* gas-phase ion-pair formation e⁻ + PhCHO → Ph⁻ + HCO⁺ + e⁻, parent molecule: benzaldehyde: r²SCAN-D4//ωB97X-D3(BJ) (remark: not checked against measurements) 0 K thermochemical limit for the reaction 11.58 eV
* gas-phase ion-pair formation e⁻ + TaCl4(dmae) → TaCl3(dmae)⁺ + Cl⁻ + e⁻, dmae: 2-dimethylaminoethoxo: r²SCAN-D4//ωB97X-D3(BJ) (remark: not checked against measurements) 0 K thermochemical limit for the reaction 6.40 eV
* the gas-phase dissociative ionization e⁻ + WO2F2 → WO2F + F⁺ + 2 e⁻: PBE0-D3(BJ)//ωB97X-D3(BJ) (remark: not checked against measurements) 0 K thermochemical limit for the reaction 23.40 eV
* gas-phase dissociative ionization e⁻ + nBuOH → CH3CH2CH2CH2O + H⁺ + 2 e⁻, parent molecule: 1-butanol: ωB97M-V//ωB97X-D3(BJ) 0 K thermochemical limit for the reaction 17.78 eV
* the gas-phase dissociative electron attachment e⁻ + TaCl4(OtBu) → TaCl4⁻ + OtBu: B2GP-PLYP-D3(BJ)//ωB97X-D3(BJ) (remark: not checked against measurements; a ground state's spin is unsure) 0 K thermochemical limit for the reaction 2.80 eV
* gas-phase dissociative electron attachment e⁻ + ZrCl(OEt) → Zr(OEt) + Cl⁻: B2GP-PLYP-D3(BJ)//ωB97X-D3(BJ) (remark: not checked against measurements; a ground state's spin is unsure; spin-contaminated) 0 K thermochemical limit for the reaction 1.68 eV
* gas-phase dissociative electron attachment e⁻ + ZnEtBr → ZnBr⁻ + C2H5: ωB97M-V//ωB97X-D3(BJ) (remark: not checked against measurements) 0 K thermochemical limit for the reaction 0.66 eV
* gas-phase dissociative electron attachment e⁻ + BMe2(OSiMe3) → BMe2⁻ + OSiMe3: ωB97M-V//ωB97X-D3(BJ) (remark: not checked against measurements) 0 K thermochemical limit for the reaction 6.41 eV
* gas-phase dissociative ionization e⁻ + TaEtCl2 → TaCl2 + C2H5⁺ + 2 e⁻: B2GP-PLYP-D3(BJ)//ωB97X-D3(BJ) (remark: not checked against measurements; a ground state's spin is unsure) 0 K thermochemical limit for the reaction 10.97 eV
* the gas-phase dissociative ionization e⁻ + W(O)Me2 → WMe2 + O⁺ + 2 e⁻: B2GP-PLYP-D3(BJ)//ωB97X-D3(BJ) (remark: not checked against measurements; a ground state's spin is unsure) 0 K thermochemical limit for the reaction 21.51 eV
* the gas-phase dissociative ionization e⁻ + HfOBr → HfO + Br⁺ + 2 e⁻: r²SCAN-D4//ωB97X-D3(BJ) (remark: not checked against measurements) 0 K thermochemical limit for the reaction 15.94 eV
* gas-phase DI channel e⁻ + NCl₂Br → 2e⁻ + NCl₂⁺ + Br: PBE0-D3(BJ)//ωB97X-D3(BJ) (remark: not checked against measurements) 0 K thermochemical limit for the reaction 11.03 eV
* MoCl₂ + S⁺ + 2e⁻ channel in the electron ionization of gas-phase MoSCl₂: B2GP-PLYP-D3(BJ)//ωB97X-D3(BJ) (remark: not checked against measurements; spin-contaminated) 0 K thermochemical limit for the reaction 15.03 eV
* gas-phase DI channel e⁻ + NbO(OH) → 2e⁻ + Nb(OH)⁺ + O: ωB97M-V//ωB97X-D3(BJ) (remark: not checked against measurements) 0 K thermochemical limit for the reaction 13.85 eV
* dissociative electron attachment to gas-phase MgCl(OH) yielding Mg(OH)⁻ + Cl: ωB97M-V//ωB97X-D3(BJ) (remark: not checked against measurements) 0 K thermochemical limit for the reaction 3.68 eV
* gas-phase dissociative electron attachment e⁻ + FeCp(OH) → Fe(OH) + Cp⁻: r²SCAN-D4//ωB97X-D3(BJ) (remark: not checked against measurements; a ground state's spin is unsure) 0 K thermochemical limit for the reaction 1.91 eV
* gas-phase dissociative ionization e⁻ + SnCl2(OMe2) → SnCl2⁺ + Me2O + 2 e⁻: B2GP-PLYP-D3(BJ)//ωB97X-D3(BJ) (remark: not checked against measurements) 0 K thermochemical limit for the reaction 10.75 eV
* dissociative electron attachment to gas-phase CCl₂I yielding CCl₂⁻ + I: ωB97M-V//ωB97X-D3(BJ) (remark: not checked against measurements) 0 K thermochemical limit for the reaction -0.02 eV
* gas-phase dissociative ionization e⁻ + SiH2=NH → SiH2 + NH⁺ + 2 e⁻, parent molecule: silanimine: CCSD(T)//ωB97X-D3(BJ) (remark: not checked against measurements; a ground state's spin is unsure; spin-contaminated) 0 K thermochemical limit for the reaction 18.12 eV
* dissociative electron attachment to gas-phase AlCl₃(THF) yielding Cl and AlCl₂(THF)⁻ as a loosely bound ion–neutral complex, thf: tetrahydrofuran: r²SCAN-D4//ωB97X-D3(BJ) (remark: not checked against measurements) 0 K thermochemical limit for the reaction 4.05 eV
* gas-phase dissociative ionization e⁻ + LiMe → Li + CH3⁺ + 2 e⁻: r²SCAN-D4//ωB97X-D3(BJ) (remark: not checked against measurements) 0 K thermochemical limit for the reaction 11.92 eV
* the gas-phase dissociative ionization e⁻ + RuF2(CO)2 → RuF(CO)2⁺ + F + 2 e⁻: PBE0-D3(BJ)//ωB97X-D3(BJ) (remark: not checked against measurements; a ground state's spin is unsure) 0 K thermochemical limit for the reaction 12.41 eV
* gas-phase SiH⁺ production via e⁻ + SiH(NCO) → SiH⁺ + NCO + 2e⁻: r²SCAN-D4//ωB97X-D3(BJ) (remark: not checked against measurements) 0 K thermochemical limit for the reaction 12.81 eV
* gas-phase ion-pair dissociation e⁻ + TeO₂Br → TeO₂⁺ + Br⁻ + e⁻: PBE0-D3(BJ)//ωB97X-D3(BJ) (remark: not checked against measurements) 0 K thermochemical limit for the reaction 8.39 eV
* gas-phase dissociative ionization e⁻ + Si(OMe)(OEt) → Si(OMe)⁺ + OEt + 2 e⁻: CCSD(T)//ωB97X-D3(BJ) (remark: not checked against measurements; a structure keeps a stray imaginary mode) 0 K thermochemical limit for the reaction 11.02 eV
* dissociative electron capture by gaseous BeH₂ to give BeH + H⁻: PBE0-D3(BJ)//ωB97X-D3(BJ) (remark: not checked against measurements) 0 K thermochemical limit for the reaction 3.18 eV
* the gas-phase dissociative ionization e⁻ + BMe(NEt2) → BMe + NEt2⁺ (rearranged) + 2 e⁻: ωB97M-V//ωB97X-D3(BJ) (remark: not checked against measurements) 0 K thermochemical limit for the reaction 9.06 eV
* dissociative electron attachment to gas-phase MnH₂ yielding MnH⁻ + H: ωB97M-V//ωB97X-D3(BJ) (remark: not checked against measurements) 0 K thermochemical limit for the reaction 2.14 eV
* gas-phase ion-pair formation e⁻ + nBuNH2 → NH2CH2CH2⁺ (rearranged) + C2H5⁻ + e⁻, parent molecule: butylamine: ωB97M-V//ωB97X-D3(BJ) (remark: not checked against measurements) 0 K thermochemical limit for the reaction 9.14 eV
* the gas-phase dissociative electron attachment e⁻ + HMe-amd → CH3NHC(CH3)NCH2 + H⁻, parent molecule: N,N'-dimethylacetamidine: B2GP-PLYP-D3(BJ)//ωB97X-D3(BJ) (remark: not checked against measurements) 0 K thermochemical limit for the reaction 3.12 eV
* the gas-phase dissociative ionization e⁻ + GaMe3(NCMe) → GaMe2(NCMe) + CH3⁺ + 2 e⁻, NCMe: acetonitrile: PBE0-D3(BJ)//ωB97X-D3(BJ) (remark: not checked against measurements) 0 K thermochemical limit for the reaction 13.17 eV
* gas-phase dissociative electron attachment e⁻ + ZnCl(Me-amd) → ZnCl⁻ + Me-amd, Me-amd: N,N'-dimethylacetamidinato: ωB97M-V//ωB97X-D3(BJ) (remark: not checked against measurements) 0 K thermochemical limit for the reaction 1.54 eV